DFT results

Al3 La5 Pd2 (Cmcm)
functional: r2SCAN
states at the Fermi level: 0.76 per eV per atom

Hf1 Mg2 N6 Zr3 (C2/m)
functional: r2SCAN
states at the Fermi level: 0.23 per eV per atom